Simulation summary

PBEsol+DMFT at 600 K with a fixed double counting predicts that HoMnSn₂ in P2₁/m (double counting: fixed, bands: pbesol, kelvin: 600) (remark: 4f levels left out; 4f moments left out) has a magnetic-ion contribution to the states at the poorer edge of the DMFT gap (0 if there is no gap or a wide band sets it) of 0.00 % and a mean long-time local moment on manganese in dynamical mean-field theory of 3.16 Bohr magnetons.

r²SCAN gives CaMnFeGe₂ in P4/nmm a total magnetic moment per atom of 0.00 μB per atom.